Nb2Mo2C3 [C2/m], dilute Cu solute by r2SCAN -> enthalpy of dissolution per Cu atom 2.02 eV, solution energy of Cu at the solubility limit 2.02 eV, ΔV_rel(Cu) -1.2 Å^3, ΔH_sol(saturation) − ΔH_sol(elemental reference) 0.00 eV